Computed values

IrCo$_4$Pt (C2) by DFT (PBEsol) → lattice constant a 4.464 Å, lattice constant b 7.739 Å, lattice constant c 4.415 Å, density 14.39 g/cm³, mean distance to the nearest neighbour 2.516 Å, mean distance from Pt to its 12 nearest neighbours 2.577 Å
hcp aluminium (P6$_3$/mmc), Ge$_{Al}$ defect, x_Ge = 2.08% by DFT (r2SCAN) → lattice constant a 2.815 Å, lattice constant c 4.679 Å, mean distance from the doped site to its 12 nearest neighbours 2.846 Å, change in volume per atom 0.304 %
LiHTe (Pmc2$_1$) by DFT (PBEsol) → lattice constant a 6.773 Å, lattice constant b 4.447 Å, lattice constant c 8.890 Å
Pd$_3$In$_2$S$_2$ (R-3m), Se$_{S}$ defect, substitution level 1/8 by DFT (r2SCAN) → lattice constant a 5.797 Å, lattice constant c 13.74 Å, mean distance from the doped site to its 3 nearest neighbours 2.451 Å, change in volume per atom 0.605 %
Cd$_3$ZnSe$_2$Te$_2$ (R3m) by DFT (r2SCAN) → lattice constant a 4.407 Å, lattice constant c 43.26 Å
MnAl (Pm-3m), Zr substituting for Mn, 1 in 16 by DFT (r2SCAN) → lattice constant a 3.065 Å, mean distance from the doped site to its 8 nearest neighbours 2.761 Å, change in volume per atom 3.435 %
Zr$_2$ZnSi (C2), Nb$_{Zr}$ defect (next to 3 Si and 4 Zn), substitution level 1/14 by DFT (r2SCAN) → lattice constant a 3.813 Å, lattice constant b 10.09 Å, lattice constant c 3.780 Å, mean distance from the doped site to its 7 nearest neighbours 2.785 Å, change in volume per atom -1.151 %
TiNi4Al5 (P4/mmm), Co substituting for Ni (site 2 of 2), 1 in 16 by DFT (r2SCAN) → lattice constant a 2.848 Å, lattice constant c 15.49 Å, mean distance from the doped site to its 8 nearest neighbours 2.465 Å, change in volume per atom -0.156 %
TiSn2PtS8 (P2/m) by r2SCAN+D3(BJ) → lattice constant a 6.230 Å, lattice constant b 3.568 Å, lattice constant c 11.42 Å
SnGe$_4$ (C2/m) by DFT (r2SCAN) → lattice constant a 7.148 Å, lattice constant b 4.127 Å, lattice constant c 17.30 Å
ZnN$_6$ (C2), Au$_{Zn}$ defect, x_Au = 25% by hybrid DFT (HSE06) → lattice constant a 10.62 Å, lattice constant b 6.210 Å, lattice constant c 7.808 Å, mean distance from the doped site to its 4 nearest neighbours 2.190 Å, change in volume per atom 2.646 %
MnFe$_6$PtNi$_2$ (P4mm), Co$_{Fe}$ defect (next to 4 Fe and 8 Ni), x_Co = 8.33% by DFT (r2SCAN) → lattice constant a 2.656 Å, lattice constant c 17.53 Å, mean distance from the doped site to its 12 nearest neighbours 2.548 Å, change in volume per atom -0.454 %
LaCuS$_2$ (P2$_1$/c), As$_{S}$ defect (3-fold site), substitution level 1/16 by DFT (r2SCAN) → lattice constant a 6.610 Å, lattice constant b 7.334 Å, lattice constant c 6.966 Å, mean distance from the doped site to its 3 nearest neighbours 2.432 Å, change in volume per atom 0.745 %
W$_4$Ge$_3$Si$_5$ (Amm2) by DFT (r2SCAN) → lattice constant a 9.211 Å, lattice constant b 4.607 Å, lattice constant c 7.942 Å
Mg3N2 (Ia-3) by DFT (r2SCAN) → lattice constant a 9.917 Å; vs expt.: a = 9.95 Å (cubic)
Mo$_3$VS$_6$Se$_2$ (P-6m2) by rVV10 → lattice constant a 3.248 Å, lattice constant c 25.09 Å
K$_3$ScTa$_2$O$_9$ (P-3m1), W$_{Ta}$ defect, x_W = 16.7% by DFT (r2SCAN) → lattice constant a 5.716 Å, lattice constant c 7.017 Å, mean distance from the doped site to its 6 nearest neighbours 1.929 Å, change in volume per atom -0.787 %
Cu$_2$Al$_2$SSe$_3$ (C2), Co$_{Cu}$ defect, x_Co = 12.5% by hybrid DFT (HSE06) → lattice constant a 12.17 Å, lattice constant b 5.582 Å, lattice constant c 5.555 Å, mean distance from the doped site to its 4 nearest neighbours 2.431 Å, change in volume per atom 0.105 %
Ti$_2$AgCu$_3$ (P3m1) by DFT (r2SCAN) → lattice constant a 2.726 Å, lattice constant c 13.34 Å, density 7.624 g/cm³, mean distance to the nearest neighbour 2.652 Å, shortest distance between two atoms 2.518 Å
ZrSn2S2Se4 (P3m1), Pb substituting for Sn (next to 3 S and 3 Se), 1 in 8 by r2SCAN+D3(BJ) → lattice constant a 3.779 Å, lattice constant c 18.32 Å, mean distance from the doped site to its 6 nearest neighbours 2.727 Å, change in volume per atom 0.557 %
Sc$_5$Te$_3$ (P6$_3$/mcm), Ti$_{Sc}$ defect (5-fold site), substitution level 1/20 by DFT (r2SCAN) → lattice constant a 8.521 Å, lattice constant c 5.769 Å, mean distance from the doped site to its 5 nearest neighbours 2.879 Å, change in volume per atom -0.813 %
Ba5InGa2 (I4/mcm) by DFT (r2SCAN) → lattice constant a 8.857 Å, lattice constant c 17.29 Å
AuIn2 (Fm-3m), Hf substituting for In, 6.25% Hf by DFT (r2SCAN) → lattice constant a 6.553 Å, mean distance from the doped site to its 4 nearest neighbours 2.756 Å, change in volume per atom -1.006 %
MnHg3Se4 (P-43m), Fe substituting for Mn, 1 in 4 by DFT (r2SCAN) → lattice constant a 6.095 Å, mean distance from the doped site to its 4 nearest neighbours 2.452 Å, change in volume per atom -0.609 %